Calculated properties

gas-phase dissociation GaEt3 → GaEt2 + C2H5 by r2SCAN-D4//ωB97X-D3(BJ) (remark: not checked against measurements) => dissociation energy at 0 K 2.71 eV
pristine TiN(100), MoO2Cl2 adsorbed on a full inhibitor layer of hexamethyldisilazane (bound by SiMe3(NHSiMe3) → Si2C6H18N* + ½ H2; 1.7 per nm²), less one molecule per cell,, 1.78 nm² surface unit cell by r2SCAN+rVV10 (remark: not checked against measurements; its electronic state is in doubt) => adsorption energy of the intact molecule, negative when bound -5.02 eV
beta-Ga<sub>2</sub>O<sub>3</sub> (C2/m), nearest-neighbor N<sub>O</sub>–F<sub>O</sub> pair, global-minimum configuration found for each charge state by r²SCAN (remark: its two charges lie on unlike sites or axes; not checked against measurements) => (+1/0) level relative to the valence band maximum 1.07 eV, pressure coefficient of the (+1/0) charge transition level with respect to the valence band edge 6 meV/GPa, shift per unit pressure of the (+1/0) trap depth measured from the conduction band edge, E<sub>C</sub> − E<sub>T</sub> 39 meV/GPa
YCuIn (P-62m), r2SCAN structure by r2SCAN + SOC + Boltzmann transport with a constant mean free path (remark: the same calculation in r2SCAN missed its lab check; so anisotropic that a polycrystal's value can lie far from the mean) => apparent carrier concentration from the magnitude of the mean Hall coefficient at 295 K 0.894 ×10²² cm⁻³, μ<sub>H</sub>/λ at 295 K (mean free path λ in nm) 3.56 cm²/(V s)
gas-phase reaction HF + Si(NH2)(OSiH3)3 → NH3 + SiF(OSiH3)3, second reactant: a molecular model of an amino group on oxide; surface modeled: silicon oxynitride by transition-state theory with Eckart tunneling on PW6B95-D3(BJ)//ωB97X-D3(BJ) (remark: not checked against measurements; overstated, as the saddle lies below the reactants) => log10 k<sub>HPL</sub> at 100 °C (k in cm³/molecule/s) -16.2, log10 k<sub>HPL</sub> at 200 °C (k in cm³/molecule/s) -15.9, log10 k<sub>HPL</sub> at 300 °C (k in cm³/molecule/s) -15.6, log10 k<sub>HPL</sub> at 400 °C (k in cm³/molecule/s) -15.4
an interstitial O2 molecule in amorphous In-Ga-Zn oxide (In:Ga:Zn = 4:2:3), charge -2, as a peroxide ion, with O bonded to Zn at 1.98 Å, Zn at 2.09 Å, and O bonded to Zn at 1.98 Å, Zn at 2.16 Å by r²SCAN (remark: a learned potential made the glass; in a larger cell the conduction band may take its electrons) => length of the O-O bond 1.484 Å, highest harmonic vibrational frequency of the defect atoms (host fixed) 849 cm⁻¹, mean Bader charge on those oxygen atoms -0.71 e
amorphous In-Ga oxide (In:Ga = 1:1), Ga atom (bonded to 4 O at 1.84 to 1.93 Å), defect-free, quenched sample 1 by HSE06 on r2SCAN geometries (remark: such values missed their lab check; a learned potential made the glass) => ⁷¹Ga NMR quadrupolar coupling parameter C_Q -20.7 MHz
amorphous Zr2Al2O7, reaction Al-O + NH3 → Al-NH2 + H-O of one molecule with one Al-O bond, at one 1.83 Å bond picked for a low transition state, with the attacked Al bonded to 5 O, and the leaving O to 2 Al and 1 Zr at angles of 111° and 127° to the bond by rev-vdW-DF2 on r2SCAN+rVV10 geometries (remark: the same calculation in r2SCAN+rVV10 missed its lab check on reaction energies; a learned potential made the glass; other bonds change too; the search is unsure in glasses with a metal; the attacked bond doesn't fully break) => energy of reaction from the separated gas molecule and glass, negative when energetically favored 0.65 eV
a-InGaZnO<sub>4</sub> model prepared by cooling at 270 K/ps, Zn atom (bonded to 5 O; 3.82 Å from the defect) at interstitial H (charge -1; as H on metal; nearest metals Zn at 1.7 Å, In at 1.8 Å, Ga at 3.0 Å, Zn at 3.0 Å and Ga at 3.5 Å) by LAK on r2SCAN geometries (remark: such values missed their lab check; a learned potential made the glass; usually not the lowest form at this charge) => ⁶⁷Zn quadrupolar coupling constant C_Q 21.8 MHz
TiI4* + Al* → TiI3* + AlI* on Al-terminated Al3Ti(110) by RPBE//rev-vdW-DF2 (remark: this method puts whole depositions too far uphill) => Δ<sub>r</sub>E for separately adsorbed species -0.42 eV
V_O at the 180° domain wall parallel to (010) in the polar orthorhombic Pca2₁ phase of ZrO<sub>2</sub>, tetragonal mode preserved across the wall, polar layers in registry, charge state 0, defect at (0.25, 0.75, 0.25) in the nonpolar parent cell, 3-fold coordinated O site, one defect per 54 Å² of wall by r2SCAN+rVV10 (remark: not checked against measurements) => E<sub>b</sub> to the domain wall (positive if attractive) 0.180 eV, abs(E<sub>domain</sub> 1 − E<sub>domain</sub> 2) of the defect 0.000 eV
hydroxylated monoclinic HfO<sub>2</sub>(-111) with 2.3×10¹⁴ cm⁻² terminal and 2.3×10¹⁴ cm⁻² bridging OH groups, reaction O-H* + HfCp(NMe2)3 → O-Hf(C5H5)(NMe2)2* + HNMe2 (first ligand exchange), surface cell area 1.31 nm² by HSE06-D3(BJ)//r2SCAN+rVV10 (remark: not checked against measurements; other bonds change too) => energy of reaction between isolated reactants and isolated products -2.86 eV, energy of the adsorbed products relative to the separated reactants, before desorption -2.60 eV
SiO<sub>2</sub>(101) (α-cristobalite, single SiOH: 4.9 nm⁻²), C atom (in a molecule with no bond to the surface; bonded to 2 C; one of 2 alike) of intact adsorbed 3-hexyne, surface concentration Γ = 0.61 nm⁻² by r2SCAN+rVV10 => shortest C-C bond distance 1.21 Å, longest C–C bond length 1.46 Å, height relative to the topmost heavy atom of the surface before adsorption 1.7 Å
gas-phase dissociative ionization e⁻ + GaMe(nPr) → GaMe⁺ + nPr + 2 e⁻ by CCSD(T)//ωB97X-D3(BJ) (remark: not checked against measurements) => minimum energy thermochemically required for the reaction at 0 K 9.11 eV
interstitial W inside the layer in free-standing monolayer WSSe (Janus 2H) by r2SCAN+rVV10 + SOC (remark: the same atoms are lower as another defect; such values missed their lab check) => (+1/0) level relative to the valence band maximum -0.12 eV, donor ionization energy (+1/0) 1.70 eV, ε(+1/0) vs. vacuum -5.55 eV
CCHCHCO adsorbed on Rh(111) precovered with 6.0 O per nm², 1.01 nm² cell by optB88-vdW//rev-vdW-DF2 (remark: the same calculation in rev-vdW-DF2 missed its lab check on clean surfaces; the layer rearranges into a higher form than its reference, and a lower one may exist) => reaction energy to form it from the gases CH<sub>4</sub>, H<sub>2</sub>O and H<sub>2</sub> 5.11 eV, shift in adsorption energy vs. the clean surface (positive if weaker) 0.83 eV
the gas-phase dissociative ionization e⁻ + BMe2Et → BMeEt⁺ + CH3 + 2 e⁻ by B2GP-PLYP-D3(BJ)//ωB97X-D3(BJ) (remark: not checked against measurements) => minimum energy thermochemically required for the reaction at 0 K 10.21 eV
CH<sub>3</sub>NHCH<sub>2</sub>CH<sub>2</sub>N(CH<sub>3</sub>)CH<sub>3</sub>* → CH<sub>3</sub>N(CH<sub>3</sub>)CH<sub>2</sub>CH<sub>2</sub>NCH<sub>3</sub>* + H* on the Si-terminated CoSi<sub>2</sub>(111) surface by harmonic transition-state theory on RPBE//rev-vdW-DF2 => log10 of the forward rate constant in s⁻¹ at 200 °C 7.0, log10 of the forward rate constant in s⁻¹ at 300 °C 8.1, log10 of the forward rate constant in s⁻¹ at 400 °C 8.9, log10 of the backward rate constant in site⁻¹ s⁻¹ at 300 °C and unit coverages 6.7, log₁₀ of the surface reaction probability per collision from the gas phase at 300 °C -11.4
W-site Hf in free-standing 2H-WSe<sub>2</sub> single layer by dielectric-dependent range-separated hybrid r2SCAN (remark: such values missed their lab check) => (-1/-2) level relative to the valence band maximum 1.86 eV, (-1/-2) level's depth below the conduction band minimum 0.72 eV, ε(-1/-2) vs. vacuum -3.91 eV
Rh adatom on Rh-terminated Pnma Rh2Si(100), bulk-terminated, minimum-surface-energy termination by r2SCAN + transition-state theory with r2SCAN vibrations (remark: this method missed its lab check on pure metals' adatoms) => log10 D<sub>defect</sub> (cm²/s) at 300 °C, ∥ [010] -11.3, base-10 logarithm of the surface mass-transport coefficient δD in cm³ s⁻¹ in the [010] direction at 100 °C, stoichiometric material -30.5, base-10 logarithm of the surface mass-transport coefficient δD in cm³ s⁻¹ in the [010] direction at 300 °C, stoichiometric material -23.4, base-10 logarithm of the surface mass-transport coefficient δD in cm³ s⁻¹ in the [010] direction at 400 °C, stoichiometric material -21.4
amorphous indium-zinc oxide (1:5 In:Zn), O atom (bonded to 1 In and 3 Zn; 3.21 Å from the defect) at an O vacancy (charge 0; the missing O was bonded to 4 Zn; nearest metals Zn at 1.4 Å, Zn at 1.7 Å, Zn at 2.1 Å, Zn at 2.5 Å and Zn at 3.6 Å) by LAK on r2SCAN geometries (remark: such values missed their lab check; a learned potential made the glass) => C_Q(¹⁷O) 2.07 MHz
Si<sub>2</sub>H<sub>6</sub>* on Si-terminated Mo<sub>3</sub>Si(110) by detailed balance with unit sticking on rev-vdW-DF2 (remark: this method missed its lab check on binding energies; an adsorbate has partly split) => log10(k<sub>d</sub>/s⁻¹) for desorption at 200 °C -0.1, log10(k<sub>d</sub>/s⁻¹) for desorption at 300 °C 3.0, log10(k<sub>d</sub>/s⁻¹) for desorption at 400 °C 5.1
the gas-phase reaction HfCpCl3 + B(OH)(OSiH3)2 → Hf(OB(OSiH3)2)Cl3 + CpH, second reactant: a molecular model of boron's hydroxyl; surface modeled: silica by ωB97X-D3(BJ) => ΔS<sub>rxn</sub> at 298 K and 1 bar 1.3 J/(mol K), zero-point energy difference (products minus reactants) -5.9 kJ/mol
gaseous LuOCl, name: chlorooxolutetium by ωB97M-V without VV10//ωB97X-D3(BJ) (remark: not checked against measurements) => static electronic polarizability (α<sub>xx</sub> + α<sub>yy</sub> + α<sub>zz</sub>)/3 7.67 Å³